At the MS-B86bl level, Ta$_2$ZrWC$_2$ in No. 156 shows a DOS near E$_F$ (about ±0.2 eV) of 0.237 states/eV per atom.